Simulation summary

- ferroelectric Pca2_1 Hf₀.₅Zr₀.₅O₂(111) film sandwiched between Mo-terminated MoN(0001) electrodes under short-circuit conditions, 6-cation-layer film, cation-ordered, MoN electrodes (NiAs structure) strained to the film's lattice, monodomain, sharp interfaces, polarization referenced to the cubic fluorite phase: PBEsol on r2SCAN+rVV10 geometries (remark: not checked against measurements; the electrode is strained by up to 5.4%) out-of-plane electric field in the film (negative if it opposes the polarization) -1.6 MV/cm